Computed values

Compound & Case & Theory & Remark & Activation energy of the reaction from the adsorbed state, from the local Arrhenius slope at 250 °C [eV] & Decadic logarithm of the rate coefficient in s⁻¹ for reaction out of the adsorbed state at 250 °C & log10 of the back-reaction rate constant in s⁻¹ at 250 °C & log10 of the reaction probability at 250 °C \\
\hline
amorphous HfO2 with 6.7 OH per nm² & reaction Ru(dmbd)(CO)3 → Ru(dmbd)(CO)2* + CO (Ru(dmbd)(CO)3 = tricarbonyl(2,3-dimethylbutadiene)ruthenium), 1.19 nm² cell, gas at 10 Pa & transition-state theory on ωB97M-V//r2SCAN+rVV10 & r2SCAN+rVV10 missed its lab check on sticking probabilities; one patch of a glass that a learned potential made; other bonds change too; the saddle may be that of another motion & 2.05 & -6.6 & 3.1 & -14.6 \\